DFT results

formula	case	functional	remark	result
a-SiO2 surface at a coverage of 4.1 OH/nm²	band of the Si-O stretch of OH bonded to Si (mixed with the motion of the slab's own bonds; 4 modes per cell) at the reacting site before the step O-H* + SiMe3(OMe) → O-SiMe2(OMe)* + CH4, 1.5 nm² surface cell	DFT (PBEsol)	not checked against measurements; one small patch, and a learned potential made the glass; rough, from few k-points	in-plane infrared intensity Ix + Iy per cell 410 km/mol
β-Si3N4(10-10) with 4.5 NH2/nm² and 4.5 NH/nm²	band of the N-H stretch of hydrogen-bonded NH2 bonded to Hf and Si (one mode per cell) at the reacting site after the step N-H* + Hf(NMe2)4 → N-Hf(NMe2)3* + HNMe2, 1.3 nm² surface cell	DFT (PBEsol)	not checked against measurements; the product may have lower forms	IR intensity per cell with the field normal to the surface 2.9 km/mol